Computed values

formula  symmetry  system  theory  result
monoclinic Cu2GeS3  Cc  (010) surface, 5.6 Å film  r²SCAN  EA 5.26 eV
Si4CGe3  #160  V_Si[0] (site 3 of 4), cell size N_atoms = 32  GFN1-xTB (tight binding)  density of states within about 0.4 eV of the Fermi energy 0.342 states/eV per atom